Bi<sub>3</sub>SbSe<sub>2</sub>Te<sub>4</sub>, neutral tellurium vacancy (VTe) (next to 1 Bi and 2 Sb) in a sheet, cell size N<sub>atoms</sub> = 20 / PBEsol (remark: doubtful) / E<sub>vac</sub> − E<sub>VBM</sub>: 5.2 eV
Zr<sub>2</sub>NbMoC<sub>4</sub> (C2/m, #12), neutral carbon vacancy (VC) (next to 2 Mo, 1 Nb and 3 Zr), pure-element reservoirs, 32-atom supercell / PBE / formation energy E<sub>f</sub>: -0.1 eV
BSbO4 (I41/amd) / MACE-MPA-0 (machine-learned potential) / mean atomic volume: 9 Å^3/atom
TiMoP<sub>2</sub> (Imm2, #44), (010) face, 9.8 Å thick film / r²SCAN / surface energy: 2.6 J/m^2
LiRhAl<sub>2</sub> (Fm-3m, #225), (110) face, 10.6 Å thick film / PBE / WF: 4.3 eV
ZrTiN2 (P4/mmm) / PBEsol / mean density of states in a window of roughly ±0.2 eV centred on E<sub>F</sub>: 0.400 states/eV per atom / average Fermi velocity: 7.581 10⁵ m/s
Ir2Zn11 (I-43m), neutral Zn-on-Ir antisite, 26-atom cell / PBEsol / avg. 1NN radial relaxation around the defect (+ outward, − inward): 0.016 angstrom / maximum host-atom displacement: 0.105 angstrom
Bi<sub>4</sub>Sb<sub>4</sub>Se<sub>6</sub>Te<sub>5</sub>S (Pm, #6) / PBEsol+D3 (remark: doubtful: it includes the strain energy of another functional's geometry) / enthalpy of mixing ΔH<sub>mix</sub> from the R3m end members Bi<sub>2</sub>Sb<sub>2</sub>Se<sub>3</sub>Te<sub>3</sub> and Bi<sub>2</sub>Sb<sub>2</sub>Se<sub>3</sub>S<sub>3</sub>: -3.187 meV/atom